First-principles data

formula; symmetry; method; result
orthorhombic YbPtO3; Cmcm; HSE06; calculated E_g^dir 0.73 eV
cubic Ni20Ga3B6; Fm-3m; r²SCAN; "reflectance at a wavelength of 450 nm 43 %; reflectance at a wavelength of 550 nm 54 %; reflectance at a wavelength of 633 nm 59 %; reflectance at a wavelength of 650 nm 59 %"
orthorhombic Pd8AgBi2; Immm; r²SCAN; "C11 166 GPa; C12 123 GPa; C13 120 GPa; C22 166 GPa; C23 127 GPa; C33 166 GPa"
orthorhombic Co2Ni; Immm; r²SCAN; "electric field gradient V_zz at Co -1.96 ×10²¹ V/m²; (V_xx − V_yy)/V_zz at the Co site 0.34; absolute value of eQV_zz/h at the cobalt nucleus 19.9 MHz; Co NQR frequency ν_NQR (highest line) 4.20 MHz; electric field gradient V_zz at Ni 1.02 ×10²¹ V/m²; (V_xx − V_yy)/V_zz at the Ni site 0.49"